Task: estimate the DFT (r2SCAN) result for α-anhydrous cadmium sulfate (100) (9.8 Å film).
Answer: surface formation energy 0.48 J/m^2

Q: What does MEAM (force field) give for dhcp palladium (0001) (4.5 Å film)?
A: The surface formation energy is 1.41 J/m^2.
In experiments on Pd (fcc, Fm-3m), the mean surface energy is 2.1 J/m².

Task: estimate the revPBE result for B$_3$As$_2$Sb (100) (space group Imm2) (3.5 Å film) (remark: doubtful: it includes the strain energy of another functional's geometry).
Answer: surface formation energy 0.84 J/m^2

Task: estimate the WC result for the (100) surface of In2PAs (space group Pmn21) (8.6 Å film) (remark: doubtful: it includes the strain energy of another functional's geometry).
Answer: surface formation energy 0.58 J/m^2

Q: What does PET-OMat-S (machine-learned potential) give for fluorite-type cobalt disilicide (111) (space group Fm$\bar{3}$m) (9.2 Å film)?
A: The surface formation energy is 1.28 J/m^2.

Q: What does DFT (PBE) give for GaAlNAs (11$\bar{2}$0) (space group P3m1) (7.0 Å film)?
A: The surface formation energy is -0.05 J/m^2.

Q: What does PET-OMat-S (machine-learned potential) give for Pb$_2$SSe (100) (space group Pmmn) (4.3 Å film)?
A: The surface formation energy is 0.18 J/m^2.

Task: estimate the DFT (PBE) result for LiTlGe (10$\bar{1}$0) (space group P6$_3$mc) (11.7 Å film) (remark: doubtful: it includes the strain energy of another functional's geometry).
Answer: surface formation energy 0.32 J/m^2

Task: estimate the DFT (PBE) result for Co$_6$MoSi$_6$ (10$\bar{1}$1) (space group P6/mmm) (7.3 Å film).
Answer: surface formation energy 2.06 J/m^2

Q: What does DFT (PBEsol) give for Y$_2$HfO$_5$ (001) (space group Cmcm) (5.4 Å film) (remark: doubtful: it includes the strain energy of another functional's geometry)?
A: The surface formation energy is 1.43 J/m^2.

Q: What does DFT (PBE) give for CsCl-type RuZr (110) (11.4 Å film) (remark: doubtful: it includes the strain energy of another functional's geometry)?
A: The surface formation energy is 2.06 J/m^2.

Q: What does DFT (PBE) give for CoAuIn$_2$Al$_2$ (11$\bar{2}$0) (space group R$\bar{3}$m) (6.3 Å film)?
A: The surface formation energy is 0.97 J/m^2.